Computed values

## In2AlGaN3As [Amm2]
LAK results
remark: doubtful: the cell isn't fully relaxed
E_f: -0.25 eV per atom

## ordered Ta0.5Nb0.5Si [Immm, no. 71]
PBEsol results
E_f: -0.35 eV per atom

## CsScNb2O7 [P4/mmm, no. 123]
PBEsol results
E_f: -2.65 eV per atom

## tantalum(IV) carbide [P63/mmc, no. 194], started as wurtzite
r²SCAN results
E_f: -0.59 eV per atom
experiment: TaC (Fm-3m): formation enthalpy -143.6 kJ/mol (298 K)

## ZrMoN2 [P-3m1, no. 164]
r²SCAN results
remark: doubtful: it includes the strain energy of another functional's geometry
E_f: -0.97 eV per atom

## MgSn7O8 [I4mm, no. 107]
PBE+D3(BJ) results
E_f: -1.49 eV per atom

## Zn2CrGaO5 [P63/mmc, no. 194]
PBE+U results
E_f: -2.05 eV per atom

## SnGe4Si [P21, no. 4]
SCAN results
remark: doubtful: it includes the strain energy of another functional's geometry
E_f: 0.05 eV per atom

## plumbous oxide, free-standing 2D crystal
MACE-MPA-0 (machine-learned potential) results
E_f: -1.24 eV per atom

## HfTaC2 [R-3m]
PET-OMAD-S (machine-learned potential) results
E_f: -0.91 eV per atom

## In2AlP2As [P3m1, no. 156]
LAK results
E_f: -0.50 eV per atom

## TaRuAlCo [Pmmm]
PET-OMat-S (machine-learned potential) results
E_f: -0.47 eV per atom

## LaYAlScO6 [R3, no. 146]
MACE-MPA-0 (machine-learned potential) results
E_f: -3.41 eV per atom

## ReSTe [R3m, no. 160]
MACE-MPA-0 (machine-learned potential) results
remark: doubtful: it includes the strain energy of another functional's geometry
E_f: 0.02 eV per atom

## Mn2Pt3Si2 [Pbam, no. 55]
PBE results
E_f: -0.46 eV per atom

## BiTiO3 [R3m, no. 160]
r²SCAN results
E_f: -2.18 eV per atom